Calculated properties

With r²SCAN+D3(BJ), we obtain for AgCu2FrSe2 (space group C2/m) (-2% biaxial strain in the (010) plane) an εs of 6.6. With r²SCAN, we obtain for MnO6Sr2W (space group I4/m) (remark: not the ground state; doubtful) an effective mass of electrons of 0.84 m_0. Calculations on Cd2ZnSeTe2 (space group C222) with optB88-vdW yield a density of electronic states g(E) within roughly 0.2 eV on either side of the Fermi level of 0.030 states/eV per atom. Calculations on 4H-CSi (-1.5% biaxial strain in the (10-10) plane) with MN12-SX yield a computed minimum direct energy gap of 4.431 eV. Experiment gives unstrained CSi (3C, F-43m) a smallest direct gap of 6.0 eV (298 K). With HSE06+BSE, we obtain for GeN2OSi (space group P1) a BSE refractive index at 589 nm of 2.005. Calculations on MnRu3Sc2Si4 (space group C222) with MACE-MPA-0 (machine-learned potential) yield a highest zone-center phonon frequency of the computed cell of 430.2 cm-1 and a ΔE_mix vs. I4/mmm ScMn2Si2 and I4/mmm ScRu2Si2 of 15.60 meV per atom. With MS1, we obtain for ordered Cd0.5Zn0.5S (space group P-4m2) (+0.8% uniaxial strain along [001]) an E(ε) − E(0) of 0.172 meV per atom and an applied uniaxial stress (σ > 0 for tension) of 0.405 GPa. With LDA, we obtain for As4Ca4Hg3Zn (space group P1) a computed energy band gap of 0.23 eV.